Simulation summary

According to PET-MAD-S 1.6 (machine-learned potential), PtPd6Ag2 (C2/m) has a V/N of 15.5 Å³/atom.

At the LDA level, the (100) surface of CeOs2Si2 (I4/mmm) (4.2 Å film) (remark: doubtful) shows an electronic DOS in a window of about ±0.2 eV centered on the Fermi energy of 0.875 states/eV per atom.